First-principles data

PbGe₁₄Si (P3m1) by MACE-MPA-0 (machine-learned potential) → V/N 24.2 Å3/atom
In2YAl2N5 (I-4m2) by PET-OMAD-S (machine-learned potential) → arithmetic mean of the Voigt and Reuss shear moduli 51.31 GPa, isotropic Young's modulus in the Voigt–Reuss–Hill (VRH) scheme 138.0 GPa, elastic stiffness constant C11 272.4 GPa, elastic stiffness constant C12 69.46 GPa, elastic stiffness constant C13 114.9 GPa, elastic stiffness constant C33 197.7 GPa
PbHg3STe3 (Pmm2) by HSE → calculated bandgap 1.10 eV
W₄C₃ (tungsten carbide) (R3̄m) by HSE12+SOC → calculated bandgap 0.00 eV
intermetallic MgScZr (I4mm) by MACE-MPA-0 (machine-learned potential) → V/N 23.1 Å3/atom
PbHg₃Te₄ (lead mercury telluride) (Amm2) by GGA-PBEsol → density of electronic states g(E) within roughly 0.2 eV on either side of the Fermi level 0.243 states/eV per atom
intermetallic MnIn (P4/mmm) by TPSS → density of electronic states g(E) within roughly 0.2 eV on either side of the Fermi level 0.735 states/eV per atom, average electron speed at the Fermi level 4.136 10⁵ m/s, spin polarization near E_F -31.20 %, maximum atom-resolved spin moment 3.180 μB
Ni3PdPt4Pb4 (I4mm), -3% biaxial strain in the (100) plane by r²SCAN → V/N 17.5 Å3/atom
C₆H₁₈B₃Cl₆N₃Ge₃ (R3c), using the C₆H₁₈B₃Cl₆N₃Si₃ cell parameters by SevenNet-0+D3(BJ) (machine-learned potential) → bulk modulus B_0 15 GPa
CuCd₂GaTe₄ (copper cadmium gallium telluride) (Pmn2₁) by mBJ → calculated lowest direct band-gap energy E_dir 1.230 eV
ordered Mg₀.₅Cd₀.₅Zn₂Rh₄Si (I4/mmm) by WC → calculated bandgap 0.00 eV
Cr₃C₂ (chromium carbide) (Pnma) by rev-vdW-DF2 → calculated bandgap 0.00 eV [experiment: band gap 0 eV (metallic, no gap)]
HfTi7O16 (P1), -1% uniaxial strain along [001] by GFN1-xTB (tight binding) → directionally averaged hole effective mass (harmonic mean) 2.686 m_0, energy relative to the unstrained structure 0.504 meV/atom, uniaxial tensile stress (negative in compression) -1.627 GPa
Pb₅Ge₃O₈ (I4mm) by revPBE0 → reflectance (589 nm) 18.55 %, refractive index at 589 nm 2.513, imaginary refractive index (589 nm) 0.000, refractive index at 193 nm 2.173, imaginary refractive index (193 nm) 1.579
intermetallic CoNiAg₂Al₆ (Amm2) by GGA-PBEsol → calculated bandgap 0.00 eV
Nb6Cu7 (R-3m) by HSE → softest optical mode frequency at q = 0 (negative if unstable) 85.30 1/cm
CsAg3F6 (Cmmm) by SevenNet-l3i5 (machine-learned potential) → V/N 18.8 Å3/atom
KIrO2 (P-3m1) by HSE → calculated bandgap 3.29 eV
Sn₂MgO₃ (tin magnesium oxide) (Pmn2₁) by GGA-PBEsol → CBM effective mass 0.39 m_0
intermetallic Cu₂NiSn (R3m), external pressure of 5 GPa by LDA → density of electronic states g(E) within roughly 0.2 eV on either side of the Fermi level 0.408 states/eV per atom
Sc3Hf2TaPt6 (Cmmm) by GGA-PBEsol → heat of formation -0.97 eV per atom
LaCuCdAs₂ (lanthanum copper cadmium arsenide) (P3m1) by HSE → CBM effective mass 0.26 m_0
intermetallic Hf₃Zr₃VBi₂ (P6̄2m) by PET-OMat-S (machine-learned potential) → arithmetic mean of the Voigt and Reuss shear moduli 42.72 GPa, isotropic Young's modulus in the Voigt–Reuss–Hill (VRH) scheme 111.4 GPa, elastic stiffness constant C11 148.5 GPa, elastic stiffness constant C12 81.59 GPa, elastic stiffness constant C13 68.05 GPa, elastic stiffness constant C33 127.8 GPa
Lu₂GeSe (R3̄m) by r2SCAN+D3(BJ)-ATM → calculated bandgap 0.00 eV